{"formula": "CaPt5", "sg": "P6/mmm", "xc": "r²SCAN", "highest vibration at Γ, without the longitudinal shift [cm⁻¹]": 230, "lowest optical vibration [cm⁻¹]": 52, "frequency of Ca in step with its own copies [cm⁻¹]": 138.8}
{"formula": "trigonal SnLaSbO₆", "sg": "P312", "xc": "r²SCAN", "highest vibration at Γ, without the longitudinal shift [cm⁻¹]": 671, "strongest Raman line between 120 and 400 cm⁻¹ [cm⁻¹]": 216, "scattering efficiency of the strongest Raman line between 120 and 400 cm⁻¹ [10⁻⁹ per cm and steradian]": 42.2, "share of the strongest Raman line between 120 and 400 cm⁻¹ in the spectrum's area [%]": 13, "scattering efficiency of all the Raman lines between 120 and 400 cm⁻¹, longitudinal ones aside [10⁻⁹ per cm and steradian]": 53.1}
{"formula": "tetragonal Ga₆Y", "sg": "P4/nbm", "xc": "r²SCAN", "highest vibration at Γ, without the longitudinal shift [cm⁻¹]": 262, "lowest optical vibration [cm⁻¹]": -18}
{"formula": "tetragonal CoYBC", "sg": "P4/nmm", "xc": "r²SCAN", "highest vibration at Γ, without the longitudinal shift [cm⁻¹]": 1072, "lowest optical vibration [cm⁻¹]": 119, "frequency of Y in step with its own copies [cm⁻¹]": 165.7}
{"formula": "monoclinic Tb₄C₂N", "sg": "C2/m", "xc": "r²SCAN", "highest vibration at Γ, without the longitudinal shift [cm⁻¹]": 523, "lowest optical vibration [cm⁻¹]": 59, "root-mean-square frequency of the vibrations [cm⁻¹]": 255}